Calculated properties

* CsCl-type YRh, -1.5% [001] uniaxial strain: GGA-PBEsol lowest optical-branch frequency at the BZ center (negative for an imaginary mode) 144.9 cm^-1